HSE06 run on zinc-blende GaAs, Mn substitutional on Ga (Mn_Ga), charge 0, spin 2, about C3v symmetry, nucleus: As with 3 Ga at 2.43 to 2.44 Å and 1 Mn at 2.52 Å, 2.52 Å from the atom with the most spin (remark: rough, as it's sensitive to the k-mesh; the isotropic part lacks core polarization; in a test radical the isotropic part was over 25% off the all-electron value) finished: ⁷⁵As isotropic hyperfine coupling constant a_iso = 0.13 MHz, ⁷⁵As anisotropic hyperfine constant b (A∥ = a + 2b) = -13.4 MHz